First-principles data

C4H6N6O6 (P-1)
functional: r2SCAN+rVV10 shifted to the HSE06 gap
refractive index for 589 nm light polarised at an angle of 52° to the a-axis: 1.47
RI at 589 nm (39° from the c axis): 2.12
refractive index at 589 nm in a direction 6° from the b axis: 2.26

monoclinic cesium potassium thallium oxide (Cs$_{2}$KTlO$_{3}$) (C2/m, no. 12)
functional: r2SCAN+rVV10 shifted to the HSE06 gap
refractive index for 589 nm light polarised at an angle of 39° to the a-axis: 1.91
b-axis refractive index at 589 nm: 2.02
RI at 589 nm (51° from the c axis): 2.02

tetragonal KInBrCl (P4mm, no. 99)
functional: r2SCAN+rVV10 shifted to the HSE06 gap
index of refraction at 589 nm for light polarized perpendicular to the c-axis: 2.52
RI at 589 nm (along c): 2.11

monoclinic thallium samarium holmium sulfide (Tl$_{2}$SmHoS$_{4}$) (P2/m, no. 10)
functional: r2SCAN+rVV10 shifted to the HSE06 gap
b-axis refractive index at 589 nm: 2.74
refractive index n along [100] at λ = 589 nm: 2.74
index of refraction at 589 nm for light polarized perpendicular to the ab-plane: 2.82

SbOF3 (P212121)
functional: r2SCAN shifted to the HSE06 gap
refractive index n along [100] at λ = 589 nm: 1.68
b-axis refractive index at 589 nm: 1.61
RI at 589 nm (along c): 1.63

orthorhombic Ac$_{2}$O$_{2}$(CO$_{3}$) (Cmcm, no. 63)
functional: r2SCAN shifted to the HSE06 gap
refractive index n along [100] at λ = 589 nm: 1.80
b-axis refractive index at 589 nm: 1.88
RI at 589 nm (along c): 1.86

TTB-type K$_{2}$CeNb$_{5}$O$_{15}$
functional: r2SCAN+U shifted to the HSE06 gap
index of refraction at 589 nm for light polarized perpendicular to the c-axis: 2.26
RI at 589 nm (along c): 2.27

tetragonal lithium magnesium silicide (Li$_{14}$MgSi$_{4}$) (I$\bar{4}$2d, no. 122)
functional: r2SCAN shifted to the HSE06 gap
index of refraction at 589 nm for light polarized perpendicular to the c-axis: 4.20
RI at 589 nm (along c): 4.01

K4NpPu3O8 (R-3m)
functional: r2SCAN shifted to the HSE06 gap
index of refraction at 589 nm for light polarized perpendicular to the c-axis: 2.88
RI at 589 nm (along c): 2.04

Nb2Fe2BiSb (Pm)
functional: r2SCAN shifted to the HSE06 gap
refractive index for 589 nm light polarised at an angle of 37° to the a-axis: 6.28
b-axis refractive index at 589 nm: 6.29
RI at 589 nm (18° from the c axis): 6.32

tetragonal lanthanum molybdenum oxide (La$_{2}$Mo$_{3}$O$_{12}$) (P$\bar{4}$2$_{1}$m, no. 113)
functional: r2SCAN shifted to the HSE06 gap
index of refraction at 589 nm for light polarized perpendicular to the c-axis: 1.90
RI at 589 nm (along c): 1.93

trigonal AcCoIO$_{6}$ (P312, no. 149)
functional: r2SCAN shifted to the HSE06 gap
index of refraction at 589 nm for light polarized perpendicular to the c-axis: 1.97
RI at 589 nm (along c): 1.88

hexagonal cesium vanadium fluoride (Cs$_{3}$VF$_{8}$) (P6$_{3}$mc, no. 186)
functional: r2SCAN shifted to the HSE06 gap
index of refraction at 589 nm for light polarized perpendicular to the c-axis: 1.60
RI at 589 nm (along c): 0.13

BaIn2Te4 (I4/m)
functional: r2SCAN+rVV10 shifted to the HSE06 gap
index of refraction at 589 nm for light polarized perpendicular to the c-axis: 3.17
RI at 589 nm (along c): 3.52

tetragonal SrEuGe$_{2}$N$_{4}$ (I$\bar{4}$, no. 82)
functional: r2SCAN shifted to the HSE06 gap
index of refraction at 589 nm for light polarized perpendicular to the c-axis: 2.39
RI at 589 nm (along c): 2.25

triclinic copper mercury nickel fluoride (CuHg$_{2}$NiF$_{8}$) (P$\bar{1}$, no. 2)
functional: r2SCAN+U shifted to the HSE06 gap
refractive index at 589 nm in a direction 45° from the b axis: 1.68
RI at 589 nm (26° from the c axis): 1.75
refractive index at 589 nm in a direction 46° from the b axis: 1.77